DFT results

## 1L-PdS₂ in contact with Au(111)
r2SCAN+rVV10 with HSE06 band edges results
remark: this method failed a lab check: a barrier's change between two contacts, against spectra
electron barrier: 0.580 eV
hole barrier: 1.66 eV

## 1L-phosphorene in contact with AuIn₂(111)
r2SCAN+rVV10 with HSE06 band edges results
remark: this method failed a lab check: a barrier's change between two contacts, against spectra
electron barrier: 0.343 eV
hole barrier: 1.17 eV

## hexagonal Zr(0001)/SiO₂(101) [I-42d] contact
r2SCAN+rVV10 with HSE06 band edges results
remark: this method failed a lab check: a barrier's change between two metals on one substrate
electron barrier: 2.78 eV
hole barrier: 5.05 eV

## 1L-PdSe₂ in contact with Rh(100)
r2SCAN+rVV10 with HSE06 band edges results
remark: the sheet didn't stay whole; this method failed a lab check: a barrier's change between two contacts, against spectra
electron barrier: 0.937 eV
hole barrier: 1.31 eV

## I41/amd Mo2N(100) on I-42m Ag2ZnSnS4(110)
r2SCAN+rVV10 with HSE06 band edges results
remark: this method failed a lab check: a barrier's change between two metals on one substrate
electron barrier: 0.0759 eV
hole barrier: 1.25 eV

## tetragonal IrO₂(101)/monoclinic ZrO₂(110) contact
r2SCAN+rVV10 with HSE06 band edges results
remark: this method failed a lab check: a barrier's change between two metals on one substrate
electron barrier: 2.56 eV
hole barrier: 2.64 eV

## Ta contact to Ge(111)
r2SCAN with HSE06 band edges results
electron barrier: 0.450 eV
hole barrier: 0.202 eV
experiment: Ta on Ge: Schottky barrier for electrons = 0.552 eV (n-type, sputtered, no nitrogen)

## Fm-3m Ag(111) on C2 BaTi2O5(001)
r2SCAN+rVV10 with HSE06 band edges results
remark: this method failed a lab check: a barrier's change between two metals on one substrate
electron barrier: 0.932 eV
hole barrier: 2.64 eV

## Mo3Si on AlP(001)
r2SCAN with HSE06 band edges results
remark: this method failed a lab check: a barrier's change between two contacts on one III–V crystal; this method failed a lab check: a barrier's change between two nitrides or other such compounds on Si or Ge
electron barrier: 0.652 eV
hole barrier: 1.61 eV

## Pm-3m VRh3(100) on Cmcm Sr2Ta2O7(010)
r2SCAN+rVV10 with HSE06 band edges results
remark: this method failed a lab check: a barrier's change between two metals on one substrate
electron barrier: -0.0167 eV
hole barrier: 4.37 eV

## P42/mnm TaO2(110) on P63mc CdS(10-10)
r2SCAN+rVV10 with HSE06 band edges results
remark: this method failed a lab check: a barrier's change between two metals on one substrate
electron barrier: -0.0653 eV
hole barrier: 2.26 eV

## Rh(111)/ZnTiO₃(10−14) (ilmenite type) interface
r2SCAN+rVV10 with HSE06 band edges results
electron barrier: 1.88 eV